DFT results

1. fluorinated wurtzite ZnO(0001), with 5.6 bridging F per nm², surface Zn atom (bonded to 3 O, and to Cl of the adsorbate; 1.1 Å below the adsorbate-free surface's top heavy atom; one of 3 alike) beside reacted SiMe3Cl (split into C3H9FSi (with F from the slab, with no bond to the surface) and Cl (on Zn)), adsorbate coverage of 0.92 per nm²: HSE06 ΔSCF on r2SCAN+rVV10 geometries (remark: its lab check passed, but had no case like this; the slab has an unscreened polarization field; the slab's own field lowers the top's lines by roughly 0.2 eV against the substrate's; other products may be lower) ΔE_B(Zn 2p3/2) relative to the substrate line 0.62 eV